Computed values

At the r²SCAN+rVV10 level, the reaction Na-O + H2O → Na-OH + H-O of one molecule with one Na-O bond in amorphous-phase Na2Si2O5 (at one 2.23 Å bond picked as typical, with the attacked Na bonded to 5 O, and the leaving O to 1 Si and 3 Na at angles of 97°, 97° and 134° to the bond, before the molecule comes) (remark: a learned potential made the glass) shows a QTAIM charge of the attacked Na center of 0.88 e and a q_Bader(leaving O) of -1.62 e.